{"formula": "GeWTe3", "case": "sheet", "xc": "GGA-PBEsol", "EA [eV]": 4.3}
{"formula": "SeTeW", "case": "nanosheet", "xc": "GGA-PBEsol", "EA [eV]": 3.4}
{"formula": "GeSe", "case": "sheet, +1.6% biaxial strain in its plane", "xc": "HSE06@PBE", "EA [eV]": 3.3}
{"formula": "As2HfI2Zr", "case": "nanosheet", "xc": "GGA-PBE", "remark": "doubtful", "EA [eV]": 3.6}
{"formula": "I2Pb", "case": "nanosheet", "xc": "GGA-PBEsol", "EA [eV]": 3.9}
{"formula": "GaSe", "case": "nanosheet", "xc": "GGA-PBEsol", "EA [eV]": 3.8}
{"formula": "C5Si3", "case": "nanosheet, +1.6% biaxial strain in its plane", "xc": "GGA-PBE", "remark": "doubtful", "EA [eV]": 4.1}
{"formula": "ZrPtSe2Te2", "case": "sheet, -1.5% biaxial strain in its plane", "xc": "r²SCAN", "remark": "doubtful", "EA [eV]": 4.6}
{"formula": "BiLaOS2", "case": "nanosheet, -0.8% biaxial strain in its plane", "xc": "GGA-PBE", "EA [eV]": 4.3}
{"formula": "HfO3TeZr", "case": "nanosheet, +2% uniaxial strain along a shortest lattice vector", "xc": "HSE06@PBE", "remark": "doubtful", "EA [eV]": 3.9}
{"formula": "Bi5SbSeTe8", "case": "nanosheet, +2% biaxial strain in its plane", "xc": "revPBE+D3(BJ)", "EA [eV]": 4.8}
{"formula": "HfSe6Sn2", "case": "nanosheet, -0.75% biaxial strain in its plane", "xc": "GGA-PBEsol", "EA [eV]": 5.5}
{"formula": "CdGeI6", "case": "nanosheet, -0.8% biaxial strain in its plane", "xc": "PBE+rVV10L", "EA [eV]": 5.6}
{"formula": "MoSSe", "case": "nanosheet", "xc": "HSE06@PBE", "remark": "doubtful", "EA [eV]": 4.1}
{"formula": "HfS2Se2Ti", "case": "nanosheet, +0.8% biaxial strain in its plane", "xc": "r²SCAN", "EA [eV]": 5.5}
{"formula": "As2S3Sc2SeTe2", "case": "nanosheet, on the lattice of Sc2Sb2SeS3Te2", "xc": "HSE06", "remark": "doubtful", "EA [eV]": 4.8}
{"formula": "MoO8V2", "case": "nanosheet", "xc": "GGA-PBEsol", "remark": "doubtful", "EA [eV]": 7.2}
{"formula": "MoSe2", "case": "nanosheet", "xc": "LDA", "EA [eV]": 3.9}
{"formula": "BiSb3Se4Te2", "case": "nanosheet, +0.8% biaxial strain in its plane", "xc": "r²SCAN+rVV10", "EA [eV]": 4.9}
{"formula": "PtS4Sn", "case": "nanosheet", "xc": "HSE06", "EA [eV]": 4.6}
{"formula": "F6SnZr", "case": "nanosheet, +1% biaxial strain in its plane", "xc": "GGA-PBEsol", "EA [eV]": 2.1}
{"formula": "Ga5InSeTe5", "case": "nanosheet, +1.5% biaxial strain in its plane", "xc": "r²SCAN", "remark": "doubtful", "EA [eV]": 4.1}
{"formula": "SnI2", "case": "sheet", "xc": "PBE+D2", "EA [eV]": 3.8}
{"formula": "Al2BN3", "case": "nanosheet", "xc": "GGA-PBEsol", "EA [eV]": 2.1}